Simulation summary

crystal & symmetry & theory & remark & result & experimental value \\
\hline
rhombohedral Zn$_5$Ti$_4$Ta$_2$O$_{18}$ & R-3 & r2SCANh & - & computed E$_g$ (direct) 4.58 eV; density 6.30 g cm⁻³; decomposition energy ΔE$_d$ (compound minus competing phases) 30 meV atom⁻¹ & - \\
orthorhombic NdPdGa & Pnma & DFT-r2SCAN & 4f moments left out & total magnetic moment per atom 0.00 μ_B/atom & - \\
triclinic Pr$_6$OsBr$_{10}$ & P-1 & r2SCAN+rVV10 & - & conduction-band density of states effective mass 1.53 m_e; hole DOS mass 2.62 m_e; minimum CB to CB+1 separation ΔE$_{min}$ around the CBM 0.15 eV; electron effective mass in the lightest direction 0.86 m_e; heaviest principal electron mass 11.53 m_e; energy separation between the CBM and the opposite-spin conduction band edge 0.79 eV & - \\
high-pressure orthorhombic tungsten dioxide & - & DFT-r2SCAN & - & total magnetic moment per atom 0.00 μ_B/atom & - \\
Gd3InS6 & Pnnm & DFT-r2SCAN & - & site magnetic moment (max.) 6.99 μB; volume magnetization μ$_{0M}$ 0.00 T; energy of the lowest non-ferromagnetic order relative to the ferromagnetic state -2 meV per magnetic atom & - \\
orthorhombic BaWS$_4$ & Pnma & a fit to the RPA's screening (on r2SCAN's bands) & - & screening wavenumber 1.21 Å⁻¹ & - \\
monoclinic vanadium dioxide (VO$_2$) & P2$_1$/c & r2SCAN+rVV10 & - & formation energy per atom -2.65 eV atom⁻¹ & formation enthalpy -717.6 kJ/mol, or -2.479 eV/atom (298.15 K) \\
CsCu2PaSe4 & C2/m & DFT-r2SCAN & - & bulk modulus B$_0$ 26 GPa & - \\
9R-silicon & - & DFT-r2SCAN & - & density 2.31 g cm⁻³; decomposition energy ΔE$_d$ (compound minus competing phases) 7 meV atom⁻¹; cohesive energy 4.66 eV atom⁻¹ & Si (Fd-3m): density 2.33 g/cm³ (bulk), cohesive energy 4.64 eV per atom (at 0 K) \\
monoclinic CuTcO$_4$ & P2$_1$/c & DFT-r2SCAN & - & formation energy per atom -1.19 eV atom⁻¹ & - \\
tetragonal Hf$_4$MoGe$_3$(111) surface & I4/mcm & DFT-r2SCAN & - & surface energy 2.00 J/m^2 & - \\
tetragonal K$_4$Mg$_2$SiAs$_4$ & I-42m & r2SCAN+rVV10 & - & computed bandgap 1.76 eV & - \\
monoclinic BaZnS$_2$(010) surface & C2/c & r2SCAN+rVV10 & - & ionisation energy 4.57 eV & - \\
orthorhombic SnSi$_{23}$O$_{48}$ & Cmmm & r2SCAN0 & - & total magnetic moment per atom 0.00 μ_B/atom & - \\
tetragonal Sr$_5$Tl$_3$H & I4/mcm & DFT-r2SCAN & - & formation energy per atom -0.46 eV atom⁻¹ & - \\
triclinic MgZn$_2$In$_3$Al$_4$SnSbN$_{12}$ & P1 & DFT-r2SCAN & - & density 5.52 g cm⁻³; decomposition energy ΔE$_d$ (compound minus competing phases) 49 meV atom⁻¹; cohesive energy 4.35 eV atom⁻¹ & - \\
orthorhombic LiOH·H$_2$O & Ama2 & r2SCAN+rVV10 & - & total magnetic moment per atom 0.00 μ_B/atom & - \\
tetragonal Zr$_4$N$_5$ & I4/m & DFT-r2SCAN & - & density 6.15 g cm⁻³; decomposition energy ΔE$_d$ (compound minus competing phases) 56 meV atom⁻¹; cohesive energy 6.97 eV atom⁻¹; N(E$_F$) 0.19 per eV per atom & - \\
Pd7Al13 & Pm & DFT-r2SCAN & - & atomic volume 16.1 Å3/atom & - \\
orthorhombic Cu$_3$Se$_2$S & Cmcm & DFT-r2SCAN & - & total magnetic moment per atom 0.00 μ_B/atom & - \\
CaAg3Ta11O30 & R3 & DFT-r2SCAN & - & formation energy per atom -2.83 eV atom⁻¹ & - \\
trigonal Li$_3$Al$_2$O$_4$ & P-3m1 & DFT-r2SCAN & - & total magnetic moment per atom 0.00 μ_B/atom & - \\
monoclinic La$_4$Si$_2$PO$_8$Cl & P2$_1$/m & r2SCAN+rVV10 & - & formation energy per atom -3.31 eV atom⁻¹ & - \\
chalcopyrite cadmium silicon phosphide & - & DFT-HSE06 & - & hole Fermi surface complexity factor (HSE06) 1.0; HSE06 hole effective mass along the lightest direction 0.32 m_e; m$_h$* in the heaviest direction (HSE06) 0.56 m_e; minimum vertical separation between the two highest valence bands near the VBM (HSE06) 0.19 eV; assured hole Fermi surface complexity factor (HSE06) 0.9; assured hole density-of-states effective mass (HSE06) 0.43 m_e & - \\